Simulation summary

compound & symmetry & case & method & remark & result \\
\hline
Mg3CdO4 & Pmn21 & - & AM05 & - & computed largest gap near E_F 2.275 eV; computed E_gap (HOMO-LUMO) 2.275 eV \\
Sn2Pd4La & P42/mnm & (001) surface, d_slab = 4.2 Å & MACE-MPA-0 (machine-learned potential) & - & surface energy γ 0.96 J m⁻² \\
LaZrSi & P4/nmm & - & HSEsol & - & density of states N(E) averaged over approximately E_F ± 0.4 eV 0.884 states/eV per atom \\
TiSbTe & Immm & - & r²SCAN & - & density of states N(E) averaged over approximately E_F ± 0.2 eV 0.192 states/eV per atom \\
Au3K2CsC6 & C2/m & - & r²SCAN & - & m_h* (harmonic average over directions) 0.709 m0; excess enthalpy over a mechanical mixture of P4/mmm CsAuC2 and P4/mmm KAuC2 14.71 meV per atom \\
MoTa3As4P4 & Cm & - & r²SCAN & - & a-axis length 9.075 Å; cell length b 3.362 Å; unit-cell edge length c 13.28 Å \\
Sn3Ru4Sc & I4/mmm & - & r²SCAN & - & mean atomic volume 16.2 A^3/atom \\
InFeZr2 & - & film, in (110) orientation,, slab thickness of about 9 Å, indexed in the ordered cell, In atoms nearest the surface replaced with Sn & r²SCAN & - & E_vac − E_F 3.86 eV \\
SmNaTe2 & R-3m & (11-20) surface, d_slab = 9.0 Å & PBEsol & - & net magnetization 1.26 μ_B/atom \\
Sn3Co2La9 & P-3m1 & neutral missing cobalt atom (VCo), 28-atom supercell, elemental reference states & HSE06 & doubtful: it includes the strain energy of another functional's geometry & defect formation energy -0.18 eV \\
FeMn3S6 & R-3 & nickel atom occupying a manganese lattice site (NiMn) (site 1 of 2), 1 out of 9 & BEEF-vdW & - & density of states N(E) averaged over approximately E_F ± 0.4 eV 0.690 states/eV per atom; spin polarization ratio near the Fermi energy -33.18 %; cell spin magnetic moment 25.84 Bohr magnetons; maximum local spin moment 2.773 Bohr magnetons \\
Ni2Cu3Al3 & P-62m & - & r2SCAN+SOC & - & density of states N(E) averaged over approximately E_F ± 0.4 eV 0.292 states/eV per atom \\